Simulation summary

[RPBE//rev-vdW-DF2] NH3 + F → NH2 + HF reaction with all species adsorbed on Al/Ir-terminated IrAl(110) (remark: a lower minimum lies just before the saddle): activation barrier from the separately adsorbed reactants = 1.25 eV
[harmonic transition-state theory on rev-vdW-DF2] the reaction CH2C(C)CCCH* → CH2C(C)C* + CHC* on Ru(10-15) (remark: this method missed its lab check on barriers): log10 of the forward rate constant in s⁻¹ (200 °C) = 2.4, log10 of the forward rate constant in s⁻¹ (300 °C) = 4.2, log10 of the forward rate constant in s⁻¹ (400 °C) = 5.5, log10 of the backward rate constant in s⁻¹ (300 °C, per site at unit coverages) = -1.8
[r2SCAN-D4//ωB97X-D3(BJ)] dissociation of gaseous SiCl2(PH3) into SiCl2 and PH3 (remark: not checked against measurements): bond dissociation energy at 0 K = 0.41 eV
[r2SCAN with half a core hole] InGaZnO4 (amorphous), O atom (neighbours Ga at 1.90 Å (which has 5 O), In at 2.09 Å (6 O), In at 2.10 Å (5 O); 2.55 Å from the defect) at an O vacancy (charge +2; the missing O was bonded to 2 In and 1 Zn; nearest metals Zn at 2.1 Å, In at 2.2 Å, In at 2.4 Å, Ga at 3.1 Å and Ga at 3.4 Å), broadening of 1 eV, energy axis shifted so the ZnO peak matches experiment (remark: such values missed their lab check; a learned potential made the glass): onset of the O K-edge absorption (where the cross-section reaches 0.25 Mb) = 531.39 eV, centroid of the O K-edge absorption (over 528 to 548 eV) = 538.49 eV, peak energy of the O K-edge absorption (1st of 3 peaks) = 533.0 eV, peak energy of the O K-edge absorption (2nd of 3 peaks) = 537.4 eV, peak energy of the O K-edge absorption (3rd of 3 peaks) = 539.7 eV
[HSE] wurtzite GaN (space group P63mc), interstitial Ni, charge +2, spin 1, about C3v symmetry, nucleus: N with 4 Ga at 2.01 to 2.06 Å and 1 Ni at 2.08 Å, 2.08 Å from the atom with the most spin, mean of 3 alike: principal ¹⁴N hyperfine value (smallest in size) = 6.95 MHz, principal ¹⁴N hyperfine value (middle in size) = 7.17 MHz, principal ¹⁴N hyperfine value (largest in size) = 12.8 MHz, core-polarization part of the isotropic ¹⁴N hyperfine coupling = -1.33 MHz
[LAK on r2SCAN geometries] amorphous In-Zn oxide (In:Zn = 1:1), O atom (bonded to 3 In and 1 Zn at 1.95 to 2.30 Å), defect-free, quenched sample 3 (remark: such values missed their lab check; a learned potential made the glass): quadrupole coupling C_Q of ¹⁷O = -1.76 MHz
[rev-vdW-DF2] adsorbed Al(CH3)3 on Rh(111): zero-point energy change on adsorption = 0.03 eV, net Bader charge on the adsorbate = 0.80 e, work function change on adsorption (one adsorbate per 1.01 nm²) = -0.68 eV, highest harmonic wavenumber of the adsorbate = 3014 cm-1
[transition-state theory on ωB97M-V//r2SCAN+rVV10 with a CCSD(T) cluster correction] α-cristobalite SiO2(101) with 4.9 single silanols per nm², reaction O-Zr(NMe2)3* + NH3 → O-Zr(NH2)(NMe2)2* + HNMe2 (co-reactant's ligand exchange; following O-H* + Zr(NMe2)4 → O-Zr(NMe2)3* + HNMe2; the grafted Zr is bonded to one O and one OH of the surface), 1.63 nm² cell (remark: r2SCAN+rVV10 missed its lab check on barriers; a barrierless path may exist; a lower path may exist): log10 of the rate of crossing the barrier in s⁻¹ (from the gas at 1 Torr, per free site, 100 °C) = -4.0, log10 of the rate of crossing the barrier in s⁻¹ (from the gas at 1 Torr, per free site, 200 °C) = -2.9, log10 of the rate of crossing the barrier in s⁻¹ (from the gas at 1 Torr, per free site, 300 °C) = -2.1, log10 of the rate of crossing the barrier in s⁻¹ (from the gas at 1 Torr, per free site, 400 °C) = -1.5, log10 of the rate constant of crossing the barrier in s⁻¹ (from the adsorbed state, 100 °C) = -2.7, log10 of the rate constant of crossing the barrier in s⁻¹ (from the adsorbed state, 200 °C) = 0.4